DFT results

With transition-state theory on r2SCAN+rVV10 (no better than guessing on published processes), we obtain for the initial uptake of (ethylcyclopentadienyl)(pyrrolyl)ruthenium after the inhibitor acetylacetone (enol) (100 Pa; a full layer wherever it stays) on bare Ru(0001) versus amorphous SiO2 with 4.1 OH per nm² (precursor at 10 Pa) (remark: this method missed its lab check on sticking probabilities; first steps on ideal surfaces, not a film's selectivity; one patch of a glass that a learned potential made; the limits are for a further step that takes 1 s or no time; the slab has a lower form; this approach missed its lab check on selectivity; uptake on Ru(0001) is rough; uptake on SiO2 is rough) a lower limit of log10 of the uptake rate on Ru(0001) over that on SiO2 (150 °C) of -18.5, a lower limit of log10 of the uptake rate on Ru(0001) over that on SiO2 (250 °C) of -10.2, a lower limit of log10 of the uptake rate on Ru(0001) over that on SiO2 (350 °C) of -9.3, a upper limit of log10 of the uptake rate on Ru(0001) over that on SiO2 (150 °C) of -9.3, a upper limit of log10 of the uptake rate on Ru(0001) over that on SiO2 (250 °C) of -8.4 and a upper limit of log10 of the uptake rate on Ru(0001) over that on SiO2 (350 °C) of -7.8.